{"compound": "amorphous Ga2O3", "system": "Ga atom (bonded to 4 O; 3.80 Å from the defect) at an O vacancy (charge 0; the missing O was bonded to 3 Ga; nearest metals Ga at 1.4 Å, Ga at 1.5 Å, Ga at 2.3 Å, Ga at 3.3 Å and Ga at 3.3 Å)", "method": "LAK on r2SCAN geometries", "remark": "such values missed their lab check; a learned potential made the glass", "C_Q(⁷¹Ga) [MHz]": -17.7}